1. Ba₃MgO₄ (R3̄c): PBEsol incompressibility 77 GPa
2. Y2Sc3N5 (R3m): MACE-MPA-0 (machine-learned potential) incompressibility 124 GPa
3. NbAu3 (Pmmn): r2SCAN incompressibility 182 GPa
4. Sc₄NS₃ (Cmmm): HSE06 incompressibility 121 GPa
5. Sr₃Ag₂Sn₂P₄ (P3̄m1): PET-OMat-S (machine-learned potential) incompressibility 43 GPa
6. K₂TiTaO₆ (Fm3̄m): SevenNet-l3i5 (machine-learned potential) incompressibility 160 GPa
7. PbZn3Se2Te2 (Pm): PBEsol incompressibility 40 GPa
8. CrFe₂Rh (I4/mmm): PBEsol (remark: doubtful) incompressibility 128 GPa
9. BaCa₂Zn₃O₃S₃ (R3): PBEsol incompressibility 71 GPa
10. AuIn₃Sb₂Te₂ (P4̄m2): SevenNet-0 (machine-learned potential) incompressibility 37 GPa
11. Rh₂Ga₂Sn (P3̄m1): PET-OMat-S (machine-learned potential) incompressibility 119 GPa
12. ordered V₅In₀.₅Ga₀.₅ (C2/m): HSE06 incompressibility 183 GPa
13. Sr₄ZnAu (P4/mmm): PBEsol incompressibility 23 GPa
14. TiSi₃C₄ (P4̄m2): PBEsol incompressibility 205 GPa
15. InAl₂NAs₂ (P3m1): vdW-DF3-opt2 incompressibility 78 GPa
16. ZnHg3SeTe3 (R3m): PET-OMat-S (machine-learned potential) incompressibility 36 GPa